Computed values

Calculations on the aqueous cleavage of the Si-C bond of the corner unit SiH-CH₂ of the Si₄(CH₂)₆ cage, H-terminated at its other corners (cluster model of SiC), by OH⁻ (3 more waters included explicitly, 1 mol dm⁻³ etchant, proceeds directly with no adduct) with ωB97M-V/C-PCM//B3LYP-D4 (remark: this method missed its lab check) yield a complexation free energy at 25 °C (reactant complex minus separated reactants) of 44.9 kJ mol⁻¹, a Gibbs energy of the first transition state relative to the separated reactants (Si-O forms and Si-C breaks, 25 °C) of 134.9 kJ/mol, a Gibbs free energy of the intermediate (bond cleaved, new group on the central atom) relative to the separated reactants at 25 °C of 113.3 kJ mol⁻¹, a Gibbs energy ΔG of transition state 2 (transfer of hydrogen) relative to the infinitely separated reactants at 25 °C of 115.9 kJ mol⁻¹ and a free energy of the product complex with respect to the isolated reactants at 25 °C of -64.2 kJ mol⁻¹.
Calculations on ZrO₂ + 6.25 at.% La + 6.25 at.% Nb (cation basis), orthorhombic Pbca, antipolar (Zr₂₈La₂Nb₂O₆₄ SQS supercell, one configuration, matched to the polar phase's (001) plane at 0% biaxial strain, own lowest-energy orientation) with PBEsol (remark: not checked against measurements) yield a smallest of the three pseudocubic lattice parameters of 5.057 Å, a b_pc (a_pc ≤ b_pc ≤ c_pc) of 5.086 Å and a largest of the three pseudocubic cell lengths of 5.278 Å.
With HSE06 on r2SCAN geometries, we obtain for interstitial Mo in a-SiN:H with 20 at.% H (in the 0 charge state, mean over the most stable site of each cell) (remark: not checked against measurements; the glass is a bond-switching model; the glass settled further in some cells) a dissolution energy with respect to a free Mo atom of -2.73 eV.
With HSE06-D3(BJ)//r2SCAN+rVV10, we obtain for the reaction O-H* + O-InMe2* → (O)2InMe* + CH4 (later ligand exchange; following O-H* + InMe3 → O-InMe2* + CH4; the grafted In is bonded to one O and one OH of the surface) on Si(100)-2×1 slab with one OH on every dimer atom on one side of the row and one H on every dimer atom on the other (simulation cell of area 1.18 nm²) (remark: its k-points omit Γ, so the gap may be too wide) a slab ε_LUMO referenced to the vacuum level (after the step, any evolved gas removed) of -2.84 eV.
Calculations on Pb replacing Cd in wurtzite CdS (P6₃mc) with r2SCAN+rVV10 with HSE06 band edges (remark: such peaks were too low in GaN) yield a PL band maximum ħω_max for radiative capture of a CBM electron in charge state +1 of 1.02 eV.
Calculations on O replacing As complexed with an As monovacancy in ZB AsGa (overall spin moment 1 μB when the defect charge is -1, 0 μB when it is -2, metastable arrangement when it is -1) with HSE06 (remark: one charge is never the lowest (negative U); the same atoms are lower as another defect; such values missed their lab check) yield a structural relaxation energy of the q = -1 state from the atomic positions of the q = -2 state of 0.35 eV and a structural relaxation energy of the q = -2 state from the atomic positions of the q = -1 state of 0.54 eV.
Calculations on Li on Al's site next to Zn on Al's site in wurtzite AlN (P63mc) (in its lowest form at each charge) with HSE06 (remark: the pair may not be bound; not checked against measurements) yield a trap level E_t − E_v (-/2-) of 1.65 eV, a pressure coefficient of the (-1/-2) transition level relative to the valence band maximum of 0 meV/GPa and a rate of change with pressure of E_C − E_T for the (-1/-2) level of 44 meV/GPa.
With TASK on r2SCAN geometries, we obtain for Fd-3m diamond containing 5.5×10²¹ cm⁻³ of substitutional B (3.12% of all C sites) (periodic dopants in charge state q = 0, undoped lattice parameters from r2SCAN, w/o SOC) (remark: not checked against measurements) a doped-to-undoped band velocity ratio at the Fermi surface, corrected for supercell band folding of 0.97, a retained spectral weight (unfolded band, Fermi surface) of 86 %, a B-derived fraction of the band at the Fermi level E_F of 7.7 % and a replaced-atom character of the undoped band at the Fermi surface of 3.1 %.
With r2SCAN on HSE06 geometries, we obtain for Be on Ga's site next to Be on Ga's site in wurtzite GaN (P63mc) (charge -1, spin 1/2, about Cs symmetry, nucleus: Ga with 4 N at 1.93 to 1.98 Å, 2.88 Å from the atom with the most spin) (remark: the isotropic part lacks core polarization; in a test radical the isotropic part was over 25% off the all-electron value) a ⁶⁹Ga isotropic hyperfine coupling of -8.83 MHz and a dipolar hyperfine coupling T(⁶⁹Ga) (A∥ = A_iso + 2T) of 0.18 MHz.
Calculations on the reaction In-O + NH3 → In-NH2 + H-O of one molecule with one In-O bond in amorphous In2O3 (at one 2.24 Å bond picked as typical, with the attacked In bonded to 6 O, and the leaving O to 4 In at angles of 99°, 100° and 103° to the bond, in the product) with r2SCAN+rVV10 (remark: a learned potential made the glass; other bonds change too; the attacked bond doesn't fully break) yield a Bader effective charge of the In being attacked of 1.91 e, a Bader effective charge of the departing O atom of -1.32 e, a partial charge (Bader) on the molecule's N of -1.39 e and a QTAIM charge of the transferred H atom of 0.64 e.
Calculations on gaseous CoI(CO) (name: carbonyliodocobalt) with binary-encounter-Bethe (BEB) theory on G0W0 levels//ωB97X-D3(BJ) (remark: not checked against measurements) yield an electron-impact ionisation rate coefficient for Maxwellian electrons at kT = 2 eV of 7e-16 m³/s, an electron-impact ionisation rate coefficient for Maxwellian electrons at kT = 3 eV of 4.4e-15 m³/s, an electron-impact ionisation rate coefficient for Maxwellian electrons at kT = 5 eV of 2.3e-14 m³/s and an electron-impact ionisation rate coefficient for Maxwellian electrons at kT = 10 eV of 9.7e-14 m³/s.
With r²SCAN, we obtain for C_i near the a-Al₂O₃/a-InGaZn₄O₇ interface (1.3 Å into the amorphous Al2O3 from interface 2, bonded to 2 O + 1 Zn at charge +2, bonded to 1 Al + 1 In + 2 O at charge 0, Fermi level at the VBM of amorphous InGaZn4O7, against graphite) (remark: one site in one model; includes a wider rearrangement of the stack; not converged with the cell's size; not checked against measurements) a ΔE_f, charge state +1 of 2.59 eV and a ΔE_f, charge state 0 of 4.26 eV.